First-principles data

At the RPBE level, HfSnO4 (space group C2/m, No. 12) shows a theoretical bandgap of 2.79 eV.

According to PBE+D3, an ordered AlP0.5As0.5(100) slab (space group P-4m2, No. 115) (6.0-Å-thick slab) has a valence band maximum below the vacuum level of 5.46 eV.

At the HSE06+D3(BJ) level, the (010) surface of SrCaH4 (space group Pmc21) (13.9 Å film) shows a valence band maximum below the vacuum level of 4.50 eV.

According to PBEsol, Pt2GeSi (space group Pmn21) has an enthalpy of formation of -0.61 eV per atom.